DFT results

1. MnAl<sub>2</sub>AsO<sub>8</sub> (No. 65): r2SCAN+U reflectance (450 nm) 19 %, reflectance (550 nm) 15 %, reflectance (633 nm) 12 %, reflectance (650 nm) 12 %